DFT results

formula & system & method & remark & result \\
\hline
pristine TiN(100) & reaction PhNMe2 → C8H10N* + H* (by C-H scission, on the surface's metal atoms; PhNMe2 = N,N-dimethylaniline), 1.16 nm² periodic slab model & RPBE//r²SCAN+rVV10 & not checked against measurements & reaction energy with the products still adsorbed and the surface annealed, referenced to the separated reactants 1.39 eV \\
Si(100) 2×1 with both atoms of every dimer bearing one H & etch step Cl(g) → Cl (on its neighbour Si), with none of the surface's bonds parted (the first reaction of Cl• near the Si-Si back bond of (*Si)2SiCl2; once the site has reacted with 1 HCl), in-plane supercell area: 1.18 nm2 & r²SCAN+rVV10 & not checked against measurements; a structure isn't fully relaxed; its electronic state is in doubt; without the halogen atom's spin-orbit coupling & E(product) − E(separated reactants) -1.47 eV \\
*Nb(CH$_3$O)$_3$ → *Nb(CH$_3$O)$_2$ + *CH$_3$O on the Si-terminated (10-12) facet of NbSi$_2$ & - & rev-vdW-DF2 & this method puts whole depositions too far uphill & Δ$_r$E for separately adsorbed species -0.41 eV \\
splitting of surface-bound BH into boron and hydrogen adatoms on the (211) face of iridium precovered with 14.6 fluorine atoms per square nanometer & periodic surface cell of 1.09 square nanometres & RPBE//rev-vdW-DF2 & not checked against measurements; the layer rearranges into a higher form than its reference, and a lower one may exist; an adsorbed state may be short-lived; the layer has a lower arrangement that the search missed; the products may have a lower form, or attract & Δ$_r$E for separately adsorbed species 1.21 eV \\